| Formula | Symmetry | Theory | Magnetic moment [μB/atom] |
|---|---|---|---|
| 6H-perovskite Ba3MgIr2O9 | - | r2SCAN | 0.00 |
| orthorhombic MgFeGaO4 | Imma | r2SCAN+U | 0.00 |
| Rb3YPu2S6 | C2/m | r2SCAN+rVV10 | 0.00 |
| triclinic TlReCl4 | P-1 | r2SCAN+rVV10 | 0.00 |